We ran DFT-PBEsol on Cs$_2$TeCl$_4$I$_2$ (I4/mmm, #139) and found that its lowest optical phonon frequency at Γ (imaginary shown as negative) is 10.98 1/cm, its mean clamped-ion dielectric constant is 4.355, its orientationally averaged refractive index in the long-wavelength limit is 2.087 and its refractive index difference n$_e$ − n$_o$ is 0.341.
When Ga$_2$InTeSSe (Cm, #8) is calculated with r2SCAN+D3(BJ), the calculated density is 4.934 g/cc, the average nearest-neighbor distance is 2.469 Å, the a is 17.16 Å, the b-axis length is 3.906 Å, the unit-cell edge length c is 10.36 Å and the β (conventional cell) is 107.1 °.
When BiBaO$_2$I (I4mm, #107) (sheared by +4.5% between the [100] and [001] axes) is calculated with M08-HX, the computed direct gap E$_g$,dir is 5.858 eV.
When Sc6InN7 (R-3) is calculated with DFT (r2SCAN), the calculated density is 4.954 g/cc, the average nearest-neighbor distance is 2.210 Å, the a is 8.457 Å, the unit-cell edge length c is 7.835 Å and the average distance from the In site to its 6 nearest neighbors is 2.322 Å.
We ran DFT-PBEsol on AuPtLaZn (R3m, #160) and found that its lowest optical phonon frequency at Γ (imaginary shown as negative) is 78.27 1/cm, its phonon-limited in-plane resistivity ρ$_{ab}$ at 300 K is 12.88 μΩ·cm, its 300 K lattice-scattering resistivity along c is 27.30 μΩ·cm, its electron-phonon coupling parameter is 0.318 and its 300 K electron mean free path is 9.921 nm.
When Pt$_3$RuSr$_8$ (Pm$\bar{3}$m, #221) is calculated with HISS, the computed bandgap is 0.0 eV.
When SnAlY (P$\bar{6}$m2, #187) (fixed LaAlSn cell) is calculated with DFT (r2SCAN) (remark: without LO-TO splitting), the highest phonon wavenumber at q = 0 (without LO–TO splitting) is 302 1/cm.
We ran DFT (r2SCAN) on ordered Hf$_{0.5}$Zr$_{0.5}$Se$_{1.5}$Te$_{0.5}$ (P3m1, #156) (ε$_{biax}$ = +1% in the (0001) plane) and found that its DOS within ~0.2 eV of E$_F$ is 0.110 states/eV per atom.
We ran HISS+SOC on ordered In$_{0.75}$Ga$_{0.25}$P$_{0.5}$Sb$_{0.5}$ (Cm, #8) and found that its computed bandgap is 0.4 eV.
When Sc$_2$PBi (P6$_3$/mmc, #194) is calculated with hybrid DFT (HSE06), the DOS within ~0.2 eV of E$_F$ is 0.261 states/eV per atom, the G$_H$ is 47.62 GPa, the VRH-averaged elastic modulus E is 119.7 GPa, the elastic stiffness coefficient c$_{11}$ is 126.4 GPa, the elastic stiffness coefficient c$_{12}$ is 47.65 GPa and the elastic stiffness coefficient c$_{13}$ is 63.75 GPa.
When scandium aluminate (ScAlO$_3$) (P2$_1$/m, #11) (ε$_{biax}$ = -3% in the (100) plane) is calculated with DFT (LDA), the computed direct gap E$_g$,dir is 4.982 eV.
We ran DFT (r2SCAN) on Hf6CNO (P312) and found that its DOS within ~0.2 eV of E$_F$ is 0.598 states/eV per atom.
We ran r2SCAN0 on monoclinic MgCu₂SiTe₃Se (#8) and found that its volume is 26 Å^3/atom.
When CuLaMgP$_2$ (P3m1, #156) is calculated with PET-MAD-S 1.6 (machine-learned potential), the elastic stiffness coefficient c$_{44}$ is 40.94 GPa, the ν (Hill average) is 0.258, the polycrystalline longitudinal sound velocity is 5.314 km s⁻¹, the polycrystalline transverse sound velocity is 3.035 km s⁻¹ and the Debye temperature Θ$_D$ from the average sound velocity is 365.9 K.
When Al$_2$MgGeN$_4$ (I$\bar{4}$, #82) is calculated with DFT-PBEsol, the formation energy per atom is -1.1 eV per atom.
We ran r2SCAN+D3(BJ) on cubic dicalcium stannide (+1% uniaxial deformation along [001]) and found that its computed bandgap is 0.9 eV. When unstrained Ca2Sn (Pnma) is measured, the band gap is 0.9 eV (298 K).
When GaAl3N4 (P-43m) (+1.5% biaxial strain in the (001) plane) is calculated with PET-MAD-S 1.6 (machine-learned potential), the elastic strain energy is 4.393 meV per atom and the avg. in-plane stress (+ = tension) is 4.233 GPa.
When Ni$_2$LuYSb$_2$ (P$\bar{4}$m2, #115) (superlattice, 1/1 stacking) is calculated with SCAN (remark: doubtful: it includes the strain energy of another functional's geometry), the formation energy per atom is -1.0 eV per atom.
We ran DFT (LDA) on CrB-type YGe (ε$_{biax}$ = -0.8% in the (001) plane) and found that its volume is 21 Å^3/atom.
When TaRhCo (P63/mmc) (-1.5% biaxial strain in the (0001) plane) is calculated with rSCAN, the DOS within ~0.2 eV of E$_F$ is 0.856 states/eV per atom, the elastic strain energy is 11.41 meV per atom and the avg. in-plane stress (+ = tension) is -9.038 GPa.
We ran DFT (r2SCAN) on In$_3$Sc$_2$YS$_6$ (C2/m, #12) and found that its formation energy per atom is -1.6 eV per atom.
We ran DFT (r2SCAN) on fcc copper ((110) biaxial strain, ε$_∥$ = +1.5%, ε$_⊥$ = 0) and found that its computed bandgap is 0.0 eV. As measured, unstrained Cu (Fm-3m) has a band gap of 0 eV (a metal, no gap).
We ran DFT-PBEsol on CuRu$_7$ (Cmm2, #35) (remark: without LO-TO splitting) and found that its highest phonon wavenumber at q = 0 (without LO–TO splitting) is 267 1/cm.
When Zr2Co2Ag (Immm) (+1.5% biaxial strain in the (001) plane, other dimensions held) is calculated with PET-OMat-S (machine-learned potential) (remark: without LO-TO splitting), the highest phonon wavenumber at q = 0 (without LO–TO splitting) is 251 1/cm.
When RhFe$_2$ (Fd$\bar{3}$m, #227) is calculated with hybrid DFT (HSE06), the lowest optical phonon frequency at Γ (imaginary shown as negative) is -57.15 1/cm.
We ran DFT-PBEsol on Na$_2$CsP (R$\bar{3}$m, #166) and found that its elastic stiffness coefficient c$_{33}$ is 17.58 GPa, its elastic stiffness coefficient c$_{44}$ is 5.47 GPa, its ν (Hill average) is 0.213, its polycrystalline longitudinal sound velocity is 3.163 km s⁻¹, its polycrystalline transverse sound velocity is 1.909 km s⁻¹ and its Debye temperature Θ$_D$ from the average sound velocity is 198.9 K.
We ran hybrid DFT (HSE06) on LiInMn2Sn2 (Imma) and found that its DOS within ~0.4 eV of E$_F$ is 0.292 states/eV per atom and its largest local spin magnetic moment μ$_{spin}$ is 4.406 μ_B.
We ran hybrid DFT (HSE06) on wolframite-type indium vanadate (P2/c, #13) (P = 3 GPa) and found that its computed direct gap E$_g$,dir is 3.074 eV.
We ran BEEF-vdW on Sc$_3$AsS$_2$Se$_4$ (Cm, #8) and found that its computed direct gap E$_g$,dir is 1.138 eV.
We ran r2SCAN+SOC on PdRh (I4$_1$/amd, #141) and found that its DOS within ~0.2 eV of E$_F$ is 1.635 states/eV per atom.
We ran hybrid DFT (HSE06) on PtRuCuAl3 (Pmm2) and found that its computed bandgap is 0.0 eV.
We ran DFT-PBEsol on In2C3N6 (R32) and found that its Debye temperature Θ$_D$ from the average sound velocity is 378.8 K.